DFT results

## reaction Si(NH2)3(NHSi(NH2)3) + H2O = Si(NH2)4 + Si(OH)(NH2)3 (aqueous, as written), un-ionized molecules at 1 M in pure water, without explicit solvation
ωB97M-V/C-PCM//B3LYP-D4 results
remark: checked against only a few measurements
Gibbs free energy of reaction at 25 °C: -48.2 kJ/mol

## amorphous In-Ga-Zn oxide (In:Ga:Zn = 2:1:2), Zn atom (bonded to 3 O and 1 H; to 4 O without the defect; 1.72 Å from the defect) at an O vacancy holding one H (charge +1; as H on metal; the missing O was bonded to 2 In and 2 Zn; nearest metals Zn at 1.8 Å, Zn at 1.9 Å, In at 2.2 Å, In at 2.6 Å and Ga at 3.4 Å)
LAK on r2SCAN geometries results
remark: such values missed their lab check; a learned potential made the glass
⁶⁷Zn quadrupole coupling C_Q (eQV_zz/h): -22.1 MHz

## reactant complex of the gas-phase ligand exchange Ir(MeCp)(chd) + AlH3 → IrH(chd) + AlH2(MeCp), singlet; chd: 1,3-cyclohexadiene
ωB97X-D3(BJ) results
scissile Ir–C bond distance: 2.19 Å
bond order (Mayer) of the Ir–C bond broken on going from reactants to products: 2.06
scissile Al–H bond distance: 1.61 Å
bond order (Mayer) of the Al–H bond broken on going from reactants to products: 0.94
Ir–H distance (bond formed in the reaction): 3.43 Å
Mayer bond index of the Ir-H bond that the reaction creates: 0.00

## Si(001)-(2×1) surface terminated with hydrogen except at the reaction site, band of the scissor of SiH2 bonded to Cl and Ge (one mode per cell) at the reacting site after the step SiH2Cl2(g) → SiH2Cl* + Cl* (at the two atoms of one dimer (bare Si and bare Ge)), lateral cell size 2.4 nm²
PBEsol results
remark: not checked against measurements; the product may have lower forms; rough, from few k-points
sum of the two in-plane components of the infrared intensity per cell: 160 km/mol

## near-interfacial O_i defect in an a-Al2O3/a-InGaZnO4 stack, 2.3 Å into the amorphous Al2O3 from interface 1, bonded to 1 Al + 1 In + 1 O at charge +1, bonded to 2 Al + 1 In at charge -2, Fermi level at the VBM of amorphous InGaZnO4, against O2 molecules
r2SCAN results
remark: one site in one model; includes a wider rearrangement of the stack; the defect moves or rebonds away from this site; not converged with the cell's size; not checked against measurements
E^f (q = -1): 1.46 eV

## non-crystalline In-Ga oxide of metal composition In:Ga = 3:1, In atom (bonded to 5 O; to 6 O without the defect; 3.50 Å from the defect) at interstitial H (charge -1; as H on metal; nearest metals In at 1.8 Å, In at 2.0 Å, Ga at 2.4 Å, In at 2.9 Å and In at 3.5 Å)
HSE06 on r2SCAN geometries results
remark: such values missed their lab check, which had only other elements; a learned potential made the glass; usually not the lowest form at this charge; includes a lasting rearrangement of the glass
C_Q(¹¹⁵In): -190 MHz

## Ti(cyclo[CCHCHCHCH]) adsorbed on Si-terminated C54-TiSi2(111) precovered with 2.2 Ti(Cp) per nm², simulation cell of 1.82 nm² in the surface plane
optB88-vdW//rev-vdW-DF2 results
remark: the same calculation in rev-vdW-DF2 missed its lab check on clean surfaces; the clean surface's cell may differ in width
weakening of adsorption relative to the clean surface (positive if weaker): 0.74 eV

## fluorinated wurtzite ZnO(10-10) with 11.9 F/nm², reaction ZnI* + F* + HI(g) → ZnI2* + HF(g) at a top Zn atom (originally bonded to 4 F and 1 O), lateral cell area of 1.34 nm²
ωB97M-V//r2SCAN+rVV10 results
remark: not checked against measurements; a state may be metastable; the surface is metastable, as it has a lower form
reaction energy of the ligand's uptake: -0.82 eV

## the gas-phase ion-pair formation e⁻ + RuBr(CO)3 → Ru(CO)3⁺ + Br⁻ + e⁻
CCSD(T)//ωB97X-D3(BJ) results
remark: not checked against measurements
thermodynamic threshold (T = 0 K): 7.23 eV

## amorphous 2:2:1 indium-gallium-zinc oxide, O atom (bonded to 1 In and 2 Ga; 3.81 Å from the defect) at interstitial H (charge +1; as a hydroxyl; nearest metals Ga at 2.4 Å, In at 2.5 Å, Ga at 2.5 Å, Zn at 2.6 Å and Ga at 2.9 Å)
LAK on r2SCAN geometries results
remark: such values missed their lab check; a learned potential made the glass
C_Q(¹⁷O): 3.68 MHz

## a (100) superlattice of rutile TiO2 and SnO2, 1 and 3 cation planes in turn, stress-free, space group P2, the ideal rutile cell's axes
LDA results
remark: the same calculation in PBEsol on the r2SCAN+rVV10 structure missed its lab check
high-frequency dielectric constant along a: 4.75
b-axis optical permittivity: 4.79
optical-frequency dielectric constant for E ∥ c: 5.30

## second transition state in the aqueous oxidation of the Ge-Si bond of GeH2(SiH3)-SiH3 (a cluster model of SiGe) by HO2⁻, no further explicit waters, etchant at 1 mol/L, multistep oxidation; at this point: Ge-O forms, Ge-Si breaks and O-O breaks
ωB97M-V/SMD//B3LYP-D4 results
Ge(central)–Si(leaving) Wiberg index: 0.55
central Ge atomic charge (IAO): -0.08 e
IAO charge on the leaving Si: 0.78 e
Wiberg bond index of the forming Ge–O bond: 0.15

## one tungsten atom adsorbed on a 1T-phase HfS2 monolayer
rev-vdW-DF2 results
remark: the same calculation in r2SCAN+rVV10 missed its lab check on metal adatoms
E_b of the adatom relative to the free atom (negative = bound): -5.107 eV

## Co (space group P63/mmc), free-standing 1.19 nm thick (0001) film, 6 atomic layers, 300 K, current along [1-100]
r2SCAN on rescaled PBEsol geometries results
remark: not checked against measurements; a lower magnetic state may have been missed
conductance per unit width in the ballistic limit (Fermi energy shifted by -0.2 eV): 15.1 G₀/nm
conductance per unit width in the ballistic limit (Fermi energy shifted by -0.1 eV): 14.4 G₀/nm
conductance per unit width in the ballistic limit (Fermi energy shifted by +0.1 eV): 16.3 G₀/nm
conductance per unit width in the ballistic limit (Fermi energy shifted by +0.2 eV): 17.6 G₀/nm

## isolated neutral S–Mo atom pair, lowest-lying state found, measured from the free-atom dissociation limit
scalar-relativistic LDA results
remark: not checked against measurements
interaction energy ΔE_int at 1.8 Å: -3.567 eV
interaction energy ΔE_int at 2 Å: -5.017 eV

## Si52N56H16 model of Si-rich a-SiN:H with 13% hydrogen content, reaction Si-N + NH3 → Si-NH2 + H-N of one molecule with one Si-N bond, at one 1.75 Å bond picked for a low transition state, with the attacked Si bonded to 3 N and 1 Si, and the leaving N to 1 H and 2 Si at angles of 109° and 123° to the bond, with the molecule beside it, before it reacts
r2SCAN+rVV10 results
remark: the glass is a bond-switching model
partial charge of the attacked silicon from Bader analysis: 2.76 e
q_Bader(leaving N): -1.96 e
QTAIM charge of the molecule's N atom: -1.36 e
transferred-H Bader charge: 0.45 e

## adsorbate-free AlN(10-10), etch step HCl(g) → Cl (on 1 Al) + H (on 1 N) (HCl splitting its H-Cl bond, starting over Al and N), periodic slab with a lateral area of 0.93 nm²
HSE06-D3(BJ)//r2SCAN+rVV10 results
theoretical gap between the highest occupied and lowest unoccupied levels of the thin slab before reaction, including surface states: 3.89 eV
E_HOMO (slab, before reaction, vs. vacuum): -6.34 eV
slab LUMO energy vs. vacuum before the reaction step: -2.45 eV
theoretical gap between the highest occupied and lowest unoccupied levels of the thin slab with adsorbed products, including surface states: 3.48 eV

## Pca2_1 Hf0.5Zr0.5O2 (010) slab in vacuum (6 cation layers), polarization along c, alternating Hf and Zr planes, 2 O replaced by NH per 27 Å² cell on each surface
r2SCAN+rVV10 results
remark: not checked against measurements
average cation Bader charge in cation layer 1 from the surface (averaged over both surfaces): 2.50 e
average cation Bader charge in cation layer 2 from the surface (averaged over both surfaces): 2.62 e
average cation Bader charge in cation layer 3 from the surface (averaged over both surfaces): 2.67 e

## cubic diamond (C), defect pair of a vacancy and H in an interstitial position, charge -1, spin 1, about C3v symmetry, nucleus: C with 3 C at 1.49 to 1.50 Å, with the most spin, mean of 3 alike
HSE06 results
principal ¹³C hyperfine coupling constant of smallest magnitude: 88.0 MHz
intermediate-magnitude principal value of the ¹³C hyperfine tensor: 88.2 MHz
largest-magnitude principal value of the ¹³C hyperfine tensor: 171 MHz
core-polarization contribution to the ¹³C isotropic hyperfine coupling constant: -31.0 MHz

## YRu4Sn6 (space group I-42m, no. 121), crystal structure from r2SCAN
r2SCAN + spin-orbit coupling results
average carrier speed at the Fermi level: 1.65 ×10⁵ m/s

## elementary step Ta(NH2)Br* → Ta(HBr)(NH)* on the N termination of ε-TaN(10-11)
optB88-vdW//rev-vdW-DF2 results
remark: this method puts whole depositions too far uphill
surface reaction energy ΔE, each adsorbate in its own cell: 2.10 eV

## amorphous 4:1:1 indium-gallium-zinc oxide, In atom (neighbours O at 2.08, 2.19, 2.20, 2.21 and 2.25 Å; nearest metal Zn at 3.01 Å; 5.06 Å from the defect) at an O vacancy (charge +1; the missing O was bonded to 2 In and 1 Ga; nearest metals In at 1.9 Å, In at 2.0 Å, Ga at 2.8 Å, In at 3.2 Å and In at 4.0 Å)
r2SCAN results
remark: a learned potential made the glass; it may ionize in a larger cell; this form is never the stable one in HSE06
site-projected s spin magnetisation (PAW sphere): 0.003 electrons
atomic p spin population (PAW sphere): 0.001 electrons
d-orbital spin population in the atom's PAW sphere: 0.000 electrons

## gaseous Sn(SiH3)⁻, triplet, anion of: (silyl)tin
ωB97M-V//ωB97X-D3(BJ) results
remark: the singlet is spin-contaminated, so the true gap is probably about twice this
singlet–triplet splitting ΔE_ST (singlet minus triplet, no ZPE): 0.18 eV

## bare W(110), C atom (in C2H6N; bonded to 3 H and N; one of 2 alike) of the adsorbed product of the step Ti(NMe2)4 → Ti(NMe2)3* + NMe2*, coverage 0.88 per nm²
r2SCAN+rVV10 results
remark: the product may have lower forms
r(C-H): 1.10 Å
r(C-N): 1.47 Å
height h above the top non-H atom of the adsorbate-free slab: 2.7 Å